{"compound": "rhombohedral Mg2S4TeZn3", "space_group": "R3m", "system": "biaxial ε_∥ = -0.75%, (0001) plane", "method": "LDA", "strain energy [meV per atom]": 0.940, "average in-plane stress (tensile positive) [GPa]": -0.926}
{"compound": "rhombohedral Al4As4HgSe", "space_group": "R3m", "method": "PBEsol", "volume [Å3/atom]": 23.8}
{"compound": "InGaPAs", "space_group": "P2221", "method": "revPBE0", "theoretical band gap [eV]": 1.76}
{"compound": "tetragonal HgPdTa", "space_group": "P4/nmm", "method": "PBEsol", "lowest optical phonon frequency at Γ (imaginary shown as negative) [cm^-1]": 20.95}
{"compound": "double perovskite Ba2O6SbY", "method": "B3PW91", "volume [Å3/atom]": 15.0}
{"compound": "monoclinic S5SeSr4", "space_group": "Cm", "method": "PET-OMAD-S (machine-learned potential)", "K_0 [GPa]": 43}
{"compound": "rhombohedral InO2Sc", "space_group": "R-3m", "method": "HSE06", "electronic DOS in a window of about ±0.2 eV centered on the Fermi energy [states/eV per atom]": 0.175, "average band velocity magnitude at E_F [10⁵ m/s]": 3.785}
{"compound": "Pt3S2", "space_group": "R32", "method": "MACE-MPA-0 (machine-learned potential)", "formation energy per atom [eV/atom]": -0.02}